MnZn2O3 [P-3m1] / HSE / calculated band gap: 1.56 eV
LiNaFr2Se2 [P-4m2], -1.5% strain applied along the [100] axis / HSE / calculated band gap: 2.67 eV
Zr3S4Te2 [P3m1], under 1.5 GPa / HSE06+D3(BJ) / calculated band gap: 0.00 eV
PtSn2TiS8 [Cm], constrained to the TiSn2PtSe8 lattice / LDA / calculated band gap: 0.00 eV
MgCd2SnSe4 [Imm2] / mBEEF / calculated band gap: 0.00 eV
NiPdYBaO5 [P4mm], constrained to the BaYCuNiO5 lattice / PBEsol+DMFT / calculated band gap: 0.00 eV
C12H4F4Cl2O2 [P-1], under 1 GPa / r2SCAN+D3(BJ) / calculated band gap: 1.20 eV
Au4Cr [I4/m], ↑↑↓ / HSE / calculated band gap: 0.00 eV
PbTm3C [Pm-3m] / HSE / calculated band gap: 0.00 eV
CrNaSe2 [R-3m] / HSE / calculated band gap: 1.54 eV
sodium antimonite [C2/c] / GGA-PBEsol / calculated band gap: 1.23 eV
SrLaZn2Si2 [P-3m1] / sX-LDA / calculated band gap: 0.00 eV
SnNb2 [I4/mmm] / HSE / calculated band gap: 0.00 eV
TiVNb2S8 [P-3m1] / PBEsol+DMFT / calculated band gap: 0.00 eV
ordered HgSe0.5Te0.5 [P3m1], constrained to the Cd2SeTe lattice / HSE / calculated band gap: 0.00 eV
ordered AlP0.5Sb0.5 [I-42d], -0.8% strain applied along the [100] axis / HSE / calculated band gap: 1.81 eV
SnV [P2_13] / HSE / calculated band gap: 0.00 eV
SnCdPb3Te5 [R3m], +1.6% biaxial (0001) strain at constant perpendicular cell length / SG4 / calculated band gap: 0.50 eV
C8H26Al2N4 [P-1], at 3 GPa / HSE06+D3 / calculated band gap: 5.13 eV
manganese mononitride [I4/mmm], +2% (001) biaxial strain / r²SCAN / calculated band gap: 0.00 eV
MgYRh2Sn2 [P-3m1], on the lattice of MgYRh2Ge2 / GGA-PBEsol / calculated band gap: 0.00 eV
CuSnO2 [P2_1/m] / r²SCAN / calculated band gap: 0.00 eV
Hg2CdMgSe4 [I-42m], +2% (110) biaxial strain / HSE / calculated band gap: 0.94 eV
La2GeI2 [R-3m], under 8 GPa / HSE / calculated band gap: 0.26 eV